First-principles data

Task: estimate the ωB97M-V//r2SCAN+rVV10 result for the reaction O-Sb(OEt)2* + H2O → O-Sb(OH)(OEt)* + EtOH (co-reactant's ligand exchange; following O-H* + Sb(OEt)3 → O-Sb(OEt)2* + EtOH; the grafted Sb is bonded to one O of the surface) on α-cristobalite SiO2(101) with 4.9 single silanols per nm² (1.63 nm² cell) (remark: r2SCAN+rVV10 missed its lab check on barriers).
Answer: forward reaction barrier from the adsorbed state 0.99 eV, ETS relative to separated reactants 0.27 eV, Ea,rev (from adsorbed products) 0.11 eV and max(Ej − Ei) over all states i and later states j of the reaction path, including the desorbed state 1.00 eV